Compound & Symmetry & Functional & Result \\
\hline
CsZnVCl$_6$ & C2 & hybrid DFT (HSE06) & size of the largest magnetic moment inside any vanadium atomic sphere 1.75 μB \\
ordered RuI$_{2.5}$Br$_{0.5}$ & Amm2 & r²SCAN+rVV10 & V/N 32 A^3/atom \\
Cs2ThI6 & #225 & r²SCAN+SOC & E$_g$ (r2SCAN+SOC) 3.19 eV \\
Tl$_3$NpSb$_3$S$_8$ & R-3m & r²SCAN+rVV10 & net magnetization 0.0 Bohr magnetons per atom \\
Hf$_2$RhIr & Cmcm & DFT (r2SCAN) & density of states at the Fermi energy including spin-orbit interaction 0.32 per eV per atom; SOC-corrected cohesive energy 6.95 eV/atom \\
Ra$_2$AmNbO$_6$ & Fm-3m & r²SCAN shifted to the HSE06 gap & refractive index n (λ → ∞) 2.10; high-frequency dielectric constant 4.42; index of refraction at 589 nm 2.17; absorption threshold for vertical transitions at α = 1 μm⁻¹ 2.71 eV; computed energy difference ΔE (absorption onset minus band gap) 0.21 eV; absorption threshold for vertical transitions at α = 10 μm⁻¹ 3.31 eV \\
Ba$_2$Al$_3$Si & Pmm2 & DFT (r2SCAN) & compression modulus 44 GPa \\
Ca$_4$Y$_2$Al$_7$Cr$_2$SiO$_{24}$ & P1 & r²SCAN+U & magnetization 0.080 T \\
Y5Zn2Sb & I4/mcm & DFT (r2SCAN) & width of the hyperbolic frequency range 0.00 eV; average interband dielectric loss factor ε″ over the 800–2500 nm band 37 \\
V3CrIr4 & Cmmm & DFT (r2SCAN) & plasma frequency ω$_p$ 4.11 eV; r.m.s. Fermi speed 3.54 ×10⁵ m/s; figure of merit ρ$_{0λ}$ 11.6 ×10⁻¹⁶ Ω m²; minimum plasma frequency 3.77 eV; highest plasma frequency ω$_p$ in any direction 4.61 eV; product of bulk resistivity and mean free path (ρ$_{0λ}$) along the optimal axis 9.33 ×10⁻¹⁶ Ω m² \\
CaZnGaAl2 & I4mm & DFT (r2SCAN) & Fermi-level density of states 0.19 per eV per atom \\
MgIrGa$_2$ & Cmcm & DFT (r2SCAN) & formation energy -0.5 eV/atom \\